Experimentally, Co (P63/mmc) has a saturation moment per atom of 1.7 μB (bulk). Calculations on alpha-Co (P63/mmc) with revPBE yield a total magnetic moment per atom of 1.6 μB per atom. Calculations on TiVO4 (I-4m2) (+3.6% uniaxial strain along [001]) with PBE yield a total magnetic moment per atom of 0.2 μB per atom. With PBEsol, we obtain for MnVAsP (P3m1) a total magnetic moment per atom of 0.4 μB per atom. Calculations on spinel MnIn2O4 with PBE+U yield a total magnetic moment per atom of 0.0 μB per atom. Calculations on lead ruthenium niobium oxide (Pb2RuNbO6) (I4/m) with PBE yield a total magnetic moment per atom of 0.1 μB per atom. With PBEsol, we obtain for cerium lanthanum cobalt silicide (CeLaCo2Si2) (P4mm) (+1% biaxial strain parallel to (001), zero out-of-plane strain) a total magnetic moment per atom of 0.2 μB per atom. With PBEsol, we obtain for the Fe-Co-Pt compound Fe9CoPt2 (P2/m) (+3.6% [001]/[010] shear strain) a total magnetic moment per atom of 2.2 μB per atom. With LDA, we obtain for the Co-Ni-Cu compound CoNiCu2 (Pmmm) a total magnetic moment per atom of 0.5 μB per atom. With PBEsol, we obtain for sodium manganese arsenide (NaMnAs) (P4/nmm) a total magnetic moment per atom of 0.0 μB per atom. Calculations on V3ReS8 (Pmm2) with PBE+D3(BJ) yield a total magnetic moment per atom of 0.1 μB per atom. Calculations on the Co-Ni-Al compound CoNiAl (Cm) ((001) plane strained biaxially by -1%) with PBE yield a total magnetic moment per atom of 0.3 μB per atom. With optB86b-vdW, we obtain for a freestanding sheet of CrOBr (in-plane strain: +3%, biaxial) a total magnetic moment per atom of 1.0 μB per atom.